Calculated properties

vdW-DF-cx gives tetragonal CsN₃ in I4/mcm, tetragonal a formation energy of -0.46 eV/atom. When it is measured, the formation enthalpy is -2.4 kcal/mol (298 K).